Simulation summary

## YAlWO6 in P-31c
DFT (r2SCAN) results
Y-site Vzz: -2.60 ×10²¹ V/m²
EFG asymmetry parameter η at the Y site: 0.00
Al-site Vzz: -0.138 ×10²¹ V/m²
EFG asymmetry parameter η at the Al site: 0.00
magnitude of CQ(Al): 0.488 MHz
highest-frequency Al NQR line: 0.146 MHz

## Ca2Rh3As4 in Fmmm
DFT (r2SCAN) results
magnitude of CQ(As): 120 MHz
highest-frequency As NQR line: 60.0 MHz

## Na2LiBiBr6 in R3
r2SCAN+rVV10 results
electron density-of-states effective mass: 1.6 m_0
effective density of states in the conduction band at 300 K: 5e+19 cm⁻³
energy distance from the lowest conduction band to the next: 0.31 eV
hole effective mass: 4.0 m_0
mdh*: 13 m_0
effective density of states at the valence band edge at 300 K: 1.1e+21 cm⁻³

## Ca2AgIn in P4/mmm
DFT (r2SCAN) results
V/N: 26.8 Å³/atom

## Mn5Sn in Cmmm
DFT (r2SCAN) results
Mn 3d contribution to N(EF) in states per eV per Mn atom: 0.39
Sn 5s contribution to N(EF) in states per eV per Sn atom: 0.008
Sn 5p contribution to N(EF) in states per eV per Sn atom: 0.19

## silicon phosphide in P-3m1
r2SCAN+rVV10 shifted to the HSE06 gap results
ordinary index no at 589 nm (E ⊥ c): 3.35
refractive index along the c axis at 589 nm: 3.07

## V2RuB2 in P4/mbm
DFT (r2SCAN) results
per-atom electron population of the occupied V(3d) states: 3.9
occupied V 3d band centre relative to EF: -2.86 eV
per-atom electron population of the occupied Ru(4d) states: 7.1
occupied Ru 4d band centre relative to EF: -3.95 eV
per-atom electron population of the occupied B(2p) states: 2.6
occupied B 2p band centre relative to EF: -4.49 eV

## PtCu2 in C2/m
DFT (r2SCAN) results
optical reflectivity R at 450 nm: 57 %
optical reflectivity R at 550 nm: 63 %
optical reflectivity R at 633 nm: 65 %
optical reflectivity R at 650 nm: 65 %